First-principles data

CsSnGaF6 in P1, triclinic, neutral F-site vacancy (site 1 of 6), 27-atom cell, from the pure elements / DFT-r2SCAN (remark: doubtful: it includes the strain energy of another functional's geometry) / formation energy: 5.48 eV
Sc3GaAl4N8 in Cm, monoclinic, Sr substituting for Sc (site 1 of 3), 1 in 6 / DFT-HSE06 / substitution energy: 5.53 eV
Fe7Si in I4/mmm, tetragonal / DFT-r2SCAN (remark: doubtful: it includes the strain energy of another functional's geometry) / formation energy: -0.09 eV/atom
Cs2PdSeTe in Cm, monoclinic, Br substituting for Te, 1 in 7 / HISS / calculated widest gap near the Fermi level: 1.287 eV / calculated gap between filled and empty levels: 1.287 eV / net spin moment of the cell: 1 μB / largest spin moment on one atom: 0.573 μB
tetradymite-type Bi2Te2Se in R-3m, rhombohedral, I substituting for Te, 1 in 14 / HSE06+D3(BJ) / substitution energy: -0.03 eV
wurtz-stannite MgCu2SiSe4, Cd substituting for Si, 1 in 4 / MACE-MPA-0 (machine-learned potential) / substitution energy: 0.60 eV
BaSr2ReO6 in I4/m, tetragonal / MACE-MPA-0 (machine-learned potential) / volume: 16.2 Å³/atom
LiCaBi (1 0 0) surface in Pnma, orthorhombic, 3.8 Å film / DFT-PBEsol / calculated smallest direct gap: 1.030 eV
rock-salt ZnO, N substituting for O, 25% N / mBJ (remark: doubtful: the cells may be in different spin or electronic states, so their differences needn't come from the stated change) / calculated widest gap near the Fermi level: 1.708 eV [experiment: undoped ZnO (P63mc): band gap = 3.44 eV]
YTaN2 in P63/mmc / PET-MAD-S 1.6 (machine-learned potential) / bulk modulus: 232 GPa
Nd2O2S in P-3m1, trigonal / PBEsol+SOC / magnetic moment: 1.18 μB/atom
Ti4In, (010) thin film, about 8 Å thick ({001} on the underlying tetragonal axes), with Al for the outermost In / DFT-PBEsol / mean distance to the nearest neighbour: 2.747 Å / height between the outermost atoms: 5.593 Å / distance from a replaced site to the nearest atom of the rest of the film: 2.752 Å
BaGaGeH in P3m1, (11-20) surface, 4.3 Å film / DFT-HSE06 / electron affinity: 2.71 eV
AgSn2Sb (11-20) surface in R-3m, rhombohedral, 8.4 Å film / r2SCAN+SOC (remark: doubtful) / density of states within about 0.2 eV of the Fermi level: 0.461 states/eV per atom
ScZrN2 in R-3m, O substituting for N, 1 in 14 / SevenNet-0 (machine-learned potential) / substitution energy: -2.08 eV
TiCu2Al in P4mm, tetragonal, Hf substituting for Ti (site 2 of 3), 1 in 12 / DFT-r2SCAN / lattice constant a: 3.074 Å / lattice constant c: 17.45 Å / mean distance from the doped site to its 14 nearest neighbours: 2.909 Å / change in volume per atom: 0.861 %
SrTeO4, (100) thin film, about 8 Å thick, with S for the outermost O / DFT-HSE06 / ionization potential: 5.75 eV
BaSi2 in P6/mmm, hexagonal, Eu substituting for Ba, 1 in 12 / DFT-PBEsol / density of states within about 0.4 eV of the Fermi level: 0.589 states/eV per atom / spin polarisation near the Fermi level: 11.05 % / net spin moment of the cell: 6.778 μB / largest spin moment on one atom: 6.796 μB
Ba2GaSe (0 0 1) surface in Cmcm, orthorhombic, 9.0 Å film / SG4 / density of states within about 0.2 eV of the Fermi level: 0.430 states/eV per atom
Sc3Au2Al2Zn2 in Cm, monoclinic / MACE-MPA-0 (machine-learned potential) / shear modulus (Hill average): 43.77 GPa / Young's modulus (Hill average): 111.7 GPa / highest zone-centre vibration of the computed cell: 294.8 cm⁻¹ / Poisson's ratio (Hill average): 0.276 / longitudinal speed of sound in a polycrystal: 4.441 km/s / transverse speed of sound in a polycrystal: 2.469 km/s
Al5NAs4 in Cm, monoclinic, neutral Al-site vacancy (site 1 of 5), 30-atom cell / DFT-r2SCAN / mean outward shift of the defect site's first shell of neighbours: -0.179 Å / largest shift of a host atom: 0.262 Å
NaRhS2 in P-3m1, trigonal / rSCAN / hole mass (harmonic mean over directions): 1.344 m_e
cotunnite-type EuCl2 (0 1 0) surface, 6.6 Å film / DFT-PBEsol / magnetic moment: 2.33 μB/atom
Sn3Ge5 in Cm, neutral Sn vacancy (site 3 of 3), 32-atom cell, Ge-rich / mBEEF (remark: doubtful: it includes the strain energy of another functional's geometry) / formation energy: 2.67 eV